Q: What does GGA-PBEsol give for trigonal MoTaHfC3 in P-3m1 (P-3m1 order with 33% unlike pairs)?
A: The mean atomic volume is 11.0 Å³ per atom.

Q: What does GW (G0W0 from PBE) give for orthorhombic MgNaHBr2 in Pmmm (at 1.5 GPa)?
A: The calculated direct band gap is 6.132 eV.

Task: estimate the optB88-vdW result for BaLiAgGeSe4 in I-4 (+2% uniaxial strain along [001]).
Answer: calculated direct band gap 0.722 eV

Q: What does GGA-PBEsol give for CoNi3Si4 in Pm (+3% biaxial strain in the (010) plane)?
A: The density of states within about 0.2 eV of the Fermi energy is 0.326 states/eV per atom, the ΔE vs. the undeformed cell is 6.037 meV atom⁻¹ and the mean in-plane stress (negative in compression) is 3.347 GPa.

Task: estimate the GGA-PBEsol result for trigonal ZnSiN2 in P3m1 (+0.8% uniaxial strain along [1-100]).
Answer: min. optical phonon freq. at Γ (imag. as negative) 161.4 cm-1

Task: estimate the HSE result for tetragonal La2SbF2Cl in P4mm (on the lattice of La2AsF2Cl).
Answer: calculated direct band gap 0.491 eV

Task: estimate the PET-OMat-S (machine-learned potential) result for trigonal Al2AsP in P3m1.
Answer: formation energy from the elements -0.54 eV atom⁻¹

Task: estimate the GGA-PBEsol result for PbCdS2 in R-3m (on the lattice of PbCdSe2) (remark: doubtful).
Answer: me* 0.24 mₑ

Task: estimate the PET-OMat-S (machine-learned potential) result for trigonal Ru3LaBa2O9 in P-3m1.
Answer: elastic modulus C44 48.32 GPa, polycrystalline Poisson's ratio ν (Hill average) 0.344, longitudinal acoustic velocity (polycrystalline average) 5.657 km s⁻¹, isotropic aggregate VS 2.762 km s⁻¹ and θD from elastic constants 392.1 K

Q: What does PET-OMat-S (machine-learned potential) give for ScVW in Imma?
A: The formation energy from the elements is 0.11 eV atom⁻¹.

Task: estimate the GGA-PBEsol result for orthorhombic Ga2Rh5As in Pbam (+1% biaxial strain in the (100) plane).
Answer: density of states within about 0.4 eV of the Fermi energy 0.541 states/eV per atom, ΔE vs. the undeformed cell 2.427 meV atom⁻¹ and mean in-plane stress (negative in compression) 2.960 GPa

Q: What does MACE-MPA-0 (machine-learned potential) give for SnGeO4 in P21/c (+1% biaxial strain in the (001) plane)?
A: The mean atomic volume is 11.2 Å³ per atom.